Simulation summary

Pt2Si(100) [I4/mmm] grown on IrGe4(10-10) [P3121] by r2SCAN+rVV10 → work of separation W_sep 2.62 J m⁻², smallest cross-interface atomic separation 2.43 angstrom, ΔΦ (Pt2Si relative to IrGe4) 0.635 eV
TaNi3(010) [Pmmn] grown on TaN(100) [Fm-3m] by r2SCAN+rVV10 → work of separation W_sep 4.58 J m⁻², smallest cross-interface atomic separation 1.94 angstrom, ΔΦ (TaNi3 relative to TaN) 1.62 eV